When Nb5Ag (Cmmm) (+1.6% uniaxial strain along [001], other dimensions held) is calculated with TASK, the density of states within about 0.2 eV of the Fermi energy is 0.863 states/eV per atom.